Computed values

formula	symmetry	case	functional	remark	result	experiment
LaY2LuO6	P3m1	(11-20) surface, 5.5 Å film	r²SCAN	-	calculated minimum direct band gap 3.146 eV	-
Si₂Th	I4₁/amd, tetragonal	La-on-Th substitution (La(Th)), doped with 10% lanthanum	r2SCAN+SOC	-	electronic density of states near the Fermi level (within about 0.4 eV) 0.613 states/eV per atom	-
Nb₃Ru₄Ta	-	film with its surfaces parallel to the (010) planes, thickness ≈ 12 Å, indices referred to the ordered cell	WC	-	electronic density of states near the Fermi level (within about 0.2 eV) 0.870 states/eV per atom	-
Mg3STe2	P3m1	(11-20) surface, 4.4 Å film	GGA-PBEsol	-	calculated minimum direct band gap 2.662 eV	-
wakefieldite (O₄VY)	-	(1 1 0) facet, 5.0 Å thick film	WC	-	ionization potential (IP) 7.33 eV	-
wurtzite MgTe	-	(101̄0) facet, 11.9 Å thick film	GGA-PBEsol	-	calculated minimum direct band gap 2.438 eV	bulk MgTe (β, wurtzite, P63mc): band gap = 3.49 eV (direct)
SnBiSbTe4	R-3m	sheet, 1 layer	optB86b-vdW	doubtful: it includes the strain energy of another functional's geometry	ΔH_f -0.17 eV atom⁻¹	-
BiCl₂CuS	Cmcm, orthorhombic	(1 0 0) facet, 8.0 Å thick film	GGA-PBE	-	mean NN distance 2.504 angstrom; vertical distance between the film's topmost and bottommost nuclei 6.765 angstrom; separation of the closest pair of atoms 2.247 angstrom	-
AsGa₂InSb₂	P3m1, trigonal	neutral As-on-Ga antisite defect (As(Ga)) (next to 4 Sb), pure-element reservoirs, 24-atom supercell	LDA	doubtful: it includes the strain energy of another functional's geometry	formation enthalpy 1.27 eV	-
CNb₂Sb MAX phase	P6₃/mmc, hexagonal	(112̄0) facet, 8.3 Å thick film	r²SCAN	-	electronic density of states near the Fermi level (within about 0.2 eV) 0.579 states/eV per atom	-
SnS2	-	Br substituting for S in a sheet, 1 in 24	PBEsol+D3	-	electron work function 5.36 eV	-
orthorhombic CrVO4	Cmcm	(110) surface, 9.3 Å film	GGA-PBE	-	electron affinity (EA) 4.73 eV	-
Ge	-	(0 0 1) facet, d_slab = 5.7 Å, hydrogen termination	GGA-PBE	-	calculated minimum direct band gap 1.854 eV	-
Al₂N₅Sc₃	I4/mmm, tetragonal	-	GGA-PBE	-	mean atomic volume 10.5 A^3/atom	-
Mg5ZnO6	Cmmm	(010) surface, 6.3 Å film	rigid-ion Morse (force field)	-	γ_surf 1.10 J/m2	-
C₃Ge₃Si₂	P3m1, trigonal	-	GFN1-xTB (tight binding)	-	electronic density of states near the Fermi level (within about 0.4 eV) 0.144 states/eV per atom	-